Computed values

At the r2SCAN level, ZnAlAsS in R3m shows a F_vib including zero-point energy at 50 K of 42 meV per atom, a F_vib including zero-point energy at 100 K of 39 meV per atom, a F_vib including zero-point energy at 200 K of 23 meV per atom, a F_vib including zero-point energy at 298 K of -1 meV per atom, a F_vib including zero-point energy at 600 K of -118 meV per atom and a F_vib including zero-point energy at 1000 K of -331 meV per atom.

According to r2SCAN, Ca₃Rh₂Ge₃O₁₂ garnet has a 1D u_rms(Ca) at 0 K of 0.047 Å, a 1D u_rms(Rh) at 0 K of 0.029 Å, a 1D u_rms(Ge) at 0 K of 0.034 Å and a 1D u_rms(O) at 0 K of 0.053 Å.

According to r2SCAN+rVV10, trigonal W₃MoSe₆S₂ in P3m1 has a S c-axis RMS displacement at 298 K of 0.070 Å and a r.m.s. amplitude of thermal vibration of S transverse to the c-axis at T = 298 K of 0.074 Å.

At the r2SCAN+rVV10 level, orthorhombic ordered Hg₀.₅Cd₀.₅S in Pna2₁ shows a spontaneous polarization of 52.8 μC cm⁻², an upper bound on the polarization switching barrier of 82.9 meV per atom, an upper bound on the polar well depth of 82.9 meV per atom, an upper limit of the intrinsic coercive field of 18.1 MV/cm and an E_nonpolar − E_polar of 82.9 meV per atom.

At the r2SCAN level, LaSbO4 in C2/c (at 300 K) shows a median mean free path Λ of thermal energy carriers of 44 nm, a median vg of heat-carrying phonons of 3.0 km s⁻¹ and a thermal-conductivity-weighted median phonon lifetime of 12 ps.

According to r2SCAN+rVV10, tetragonal ordered Hg₀.₅Zn₀.₅Se in I-42d (T = 300 K) has a third-order anharmonic force in classically sampled thermal configurations as a percent of the harmonic force of 24, a 100 × τ_4ph⁻¹/τ_total⁻¹ for heat-carrying modes of 37 and a coherences' conductivity κC as a percentage of total lattice thermal conductivity of 13.

According to r2SCAN, phenacite-type lithium tungstate (T = 600 K) has a lattice thermal conductivity (κl) along [100] of 1.6 W/(m·K), a lattice thermal conductivity along [010] of 1.6 W/(m·K) and a lattice thermal conductivity κl in the c direction of 2.1 W/(m·K).

At the r2SCAN level, Bi3InO7 in C2221 (remark: has imaginary modes; may be too low, without LO-TO splitting) shows a phonon cut-off frequency ν_max of 632 1/cm.

At the HSE06 + spin-orbit coupling level, electrons in monoclinic CaScO(AsO₄) in C2/c shows a maximum power factor divided by relaxation time at 300 K of 2.9 ×10¹⁰ W/(m K² s), a maximum power factor divided by relaxation time at 600 K of 7.8 ×10¹⁰ W/(m K² s) and a maximum power factor divided by relaxation time at 900 K of 14 ×10¹⁰ W/(m K² s).

At the r2SCAN level, cubic platinum disulfide in Fd-3m shows a phonon cut-off frequency ν_max of 366 1/cm, an average phonon frequency ⟨ω⟩ of 249 1/cm, a Debye temperature from the mean phonon frequency of 479 K, a maximum phonon gap width Δω_max of 64 1/cm, a zero-point energy of 46.4 meV per atom and a constant-volume specific heat (Cv, 298 K) of 0.252 kJ/(kg K).

At the r2SCAN+U level, trigonal FePtSbO₆ in P-31c shows an energy above the ground-state hull of 64 meV per atom, a density ρ of 7.86 g/cm3 and an E_form (SOC) of -1.312 eV/atom.

At the r2SCAN+rVV10 level, In6Se3S2 in R-3m (remark: without LO-TO splitting) shows a highest phonon wavenumber at q = 0 (without LO–TO splitting) of 210 1/cm.

At the r2SCAN level, 2-MnP4 in P-1 shows a fixed-lattice dE_CBM/dT at 300 K of -0.17 meV/K, a conduction band edge shift due to zero-point motion in a fixed cell of -53 meV and a phonon-induced CBM shift at T = 300 K in a fixed cell of -80 meV.

At the HSE06 + spin-orbit coupling level, electrons in monoclinic cesium uranyl chloride in C2/m (remark: The electrons are so heavy that they may hop rather than move in bands, which the calculation assumes) shows a 600 K Seebeck coefficient when doped to 1e+18 carriers per cubic centimeter of -774 μV K⁻¹, a 600 K Seebeck coefficient when doped to 1e+19 carriers per cubic centimeter of -576 μV K⁻¹, a 600 K Seebeck coefficient when doped to 1e+20 carriers per cubic centimeter of -376 μV K⁻¹ and a 600 K Seebeck coefficient when doped to 1e+21 carriers per cubic centimeter of -169 μV K⁻¹.

At the r2SCAN level, SrO2 in C2/c (at 300 K) shows a lattice heat conductivity of 5.5 W/(m·K), a κ_lat without phonon-isotope scattering of 5.5 W/(m·K), a lattice thermal conductivity κL for 100 nm grains of 4.2 W/(m·K), a lattice component of thermal diffusivity of 2.3 mm²/s, an isochoric volumetric heat capacity of 2.36 MJ/(m³ K) and a heat-capacity-weighted anharmonic phonon linewidth as a percentage of frequency of 3.1.

According to HSE06 + spin-orbit coupling, holes in monoclinic GeAs in C2/m has a 900 K Seebeck coefficient when doped to 1e+18 carriers per cubic centimeter of 513 μV K⁻¹, a 900 K Seebeck coefficient when doped to 1e+19 carriers per cubic centimeter of 394 μV K⁻¹, a 900 K Seebeck coefficient when doped to 1e+20 carriers per cubic centimeter of 200 μV K⁻¹ and a 900 K Seebeck coefficient when doped to 1e+21 carriers per cubic centimeter of 57 μV K⁻¹.

According to r2SCAN+U and HSE06, tetragonal NiIrSbO₆ in P4₂nm has a high-frequency relative permittivity of 6.75, an ionic dielectric constant of 8.13, a refractive index n of 2.60, an optical anisotropy Δn of 0.140, a sub-bandgap reflectance of 0.197 and an electronic dipole polarizability of 15.3 Å³ per formula unit.

According to r2SCAN+U, orthorhombic CoPt₃O₆ in Cmmm (T = 300 K) has an intragranular κ_lat along the a axis (grain size 100 nm) of 12 W/(m·K), a phonon thermal conductivity in the b direction inside one 100 nm grain of 10 W/(m·K) and a single-grain lattice thermal conductivity κl (c axis, 100 nm grain) of 20 W/(m·K).

According to r2SCAN, Cs2CrO4 in Pnma (remark: without LO-TO splitting) has a highest phonon wavenumber at q = 0 (without LO–TO splitting) of 952 1/cm.

According to r2SCAN and r2SCAN+rVV10, gamma-gallium selenide (remark: signs depend on the cell's orientation) has an EO coefficient r22 of -2.12 pm/V, an EO coefficient r33 of 0.30 pm/V, an EO coefficient r51 of 0.17 pm/V and an EO coefficient r13 of 0.13 pm/V.

At the r2SCAN+rVV10 level, orthorhombic iron(II) sulfide in Cmme (T = 600 K) shows a phonon frequency below which 50% of the heat is carried for a grain size of 100 nm of 68 1/cm and a phonon frequency below which 90% of the heat is carried for a grain size of 100 nm of 152 1/cm.

At the r2SCAN level, monoclinic ScIrO₄ in P2₁/c shows a root-mean-square displacement of scandium atoms along a at 298 K of 0.073 Å, an rms vibrational amplitude of Sc in the b direction at 298 K of 0.069 Å, a Sc c-axis RMS displacement at 298 K of 0.071 Å, a root-mean-square displacement of iridium atoms along a at 298 K of 0.054 Å, an rms vibrational amplitude of Ir in the b direction at 298 K of 0.051 Å and an Ir c-axis RMS displacement at 298 K of 0.049 Å.

At the HSE06 + spin-orbit coupling level, BiCuOS in P4/nmm shows a S (undoped, 600 K) of -418 μV K⁻¹ and a S (undoped, 900 K) of -319 μV K⁻¹.

In the lab, PbSe (Fm-3m) shows an electronic permittivity of 25.2 (298 K) and a refractive index of 4.624 (at 1060 nm). According to r2SCAN and r2SCAN+rVV10, rock-salt PbSe in Fm-3m has a high-frequency relative permittivity of 17.6, an ionic dielectric constant of 177, a refractive index n of 4.20, an optical anisotropy Δn of 0.000, a sub-bandgap reflectance of 0.378 and an electronic dipole polarizability of 11.7 Å³ per formula unit.